diffusion of the pair of substitutional Ti and a vacancy on Ni sites in bulk MnP-type NiSi by RPBE (remark: not checked against measurements) => migration barrier Em 2.05 eV
diffusion of the pair of substitutional Mo and a vacancy on Al sites in bulk Al3Sc by r2SCAN (remark: this method missed its lab check) => migration barrier Em 2.04 eV
OsAl (Pm-3m), Au diffusing by the vacancy mechanism, on the Os sublattice, in a pair with one Os vacancy by PBEsol on r²SCAN geometries (remark: not checked against measurements; an upper bound; activation energies built on it missed their lab check) => migration barrier in all three dimensions 3.24 eV, peak energy of the highest impurity–vacancy exchange step, measured from the most strongly bound impurity–vacancy pair 2.28 eV
hafnium diboride (P6/mmm), Si diffusing by the vacancy mechanism, on the Hf sublattice, in a pair with one Hf vacancy by HSE06 on r²SCAN geometries (remark: not checked against measurements; a hybrid on so coarse a k-mesh is unreliable in a metal; activation energies built on it missed their lab check) => Em in the (001) plane 4.98 eV, peak energy of the highest impurity–vacancy exchange step, measured from the most strongly bound impurity–vacancy pair 4.98 eV
diffusion of the pair of substitutional Si and a vacancy on Ni sites along the Σ5 (310)[001] symmetric tilt grain boundary in CsCl-type NiAl by r2SCAN (remark: not checked against measurements; a path might leave an antisite behind; a lower path may exist) => migration energy along [1-30] 3.64 eV
ditantalum nitride (P-31m), Mo(i) migration by HSE06 on r²SCAN geometries (remark: not checked against measurements; a hybrid on so coarse a k-mesh is unreliable in a metal) => Em in the (001) plane 2.12 eV
WSi2 (I4/mmm), Sb migration by the vacancy mechanism, on Si's site, paired with a vacancy of Si by PBEsol on r²SCAN geometries (remark: not checked against measurements; activation energies built on it missed their lab check) => Em in the (001) plane 1.05 eV, Em (3D), upper bound 1.87 eV, peak energy of the highest impurity–vacancy exchange step, measured from the most strongly bound impurity–vacancy pair 0.90 eV
tungsten semicarbide (P-31m), Fe(i) migration by r2SCAN (remark: not checked against measurements) => Em in the (001) plane 1.50 eV, migration barrier in all three dimensions 1.55 eV, formation energy of the highest transition state for Fe migration, referenced to bulk Fe 5.09 eV
Ni2Al3 (P-3m1), Ru diffusing by the vacancy mechanism, on the Ni sublattice, in a pair with one Ni vacancy by optB86b-vdW on r²SCAN geometries (remark: not checked against measurements; the whole cell distorts, so it may depend on the cell's size; activation energies built on it missed their lab check) => Em in the (001) plane 2.55 eV, Em (3D), upper bound 2.63 eV, peak energy of the highest impurity–vacancy exchange step, measured from the most strongly bound impurity–vacancy pair 2.55 eV
niobium mononitride (P-6m2), K diffusing by the vacancy mechanism, on the Nb sublattice, in a pair with one Nb vacancy by PBEsol on r²SCAN geometries (remark: not checked against measurements; a structure wasn't relaxed in its final electronic state; activation energies built on it missed their lab check) => Em in the (001) plane 3.12 eV, Em (3D), upper bound 3.43 eV, peak energy of the highest impurity–vacancy exchange step, measured from the most strongly bound impurity–vacancy pair 0.37 eV
diffusion of the O interstitial or interstitialcy along the Σ17 (410)[001] symmetric tilt grain boundary in rock-salt TiN by PBEsol (remark: not checked against measurements) => migration energy along [001] 1.09 eV, migration energy along [1-40] 4.23 eV, migration barrier along the easiest direction, referenced to bulk 0.25 eV, migration barrier in the easiest direction minus the bulk's, plus the segregation energy -5.52 eV
ruthenium aluminide (Pm-3m), Ga diffusing by the vacancy mechanism, on the Ru sublattice, in a pair with one Ru vacancy by PBEsol on r²SCAN geometries (remark: not checked against measurements; an upper bound; activation energies built on it missed their lab check) => migration barrier in all three dimensions 2.54 eV, peak energy of the highest impurity–vacancy exchange step, measured from the most strongly bound impurity–vacancy pair 2.22 eV
vanadium aluminum carbide (P6_3/mmc), Mg diffusing by the vacancy mechanism, on the Al sublattice, in a pair with one Al vacancy by RPBE on r²SCAN geometries (remark: not checked against measurements; activation energies built on it missed their lab check) => Em in the (001) plane 0.80 eV, peak energy of the highest impurity–vacancy exchange step, measured from the most strongly bound impurity–vacancy pair 0.75 eV
Nb4N3 (I4/mmm), Au(i) migration by RPBE on r²SCAN geometries (remark: not checked against measurements) => Em in the (001) plane 3.30 eV, Em (3D), upper bound 3.87 eV, formation energy of the highest transition state for Au migration, referenced to bulk Au 8.38 eV
ruthenium monosilicide (Pm-3m), Re diffusing by the vacancy mechanism, on the Ru sublattice, in a pair with one Ru vacancy by optB86b-vdW on r²SCAN geometries (remark: not checked against measurements; activation energies built on it missed their lab check) => migration barrier in all three dimensions 4.16 eV, peak energy of the highest impurity–vacancy exchange step, measured from the most strongly bound impurity–vacancy pair 4.16 eV
periclase (magnesia), Al(i) migration, path: the lowest for long-range travel, charge +1 by HSE06 (remark: not checked against measurements) => diffusion barrier 1.61 eV, migration volume (positive if pressure raises the barrier) 3.2 Å³, rate of change of the diffusion barrier with equibiaxial tensile strain in the (001) plane, lowest value over orientations -210 meV/%, maximum ∂Em/∂ε_biax over orientations, (001) plane, tensile strain positive 36 meV/%, (∂Em/∂ε)_min over orientations, uniaxial stress along [110], tension positive -178 meV/%, largest (most positive) strain coefficient of the migration energy among orientations, under uniaxial tension along [110] 44 meV/%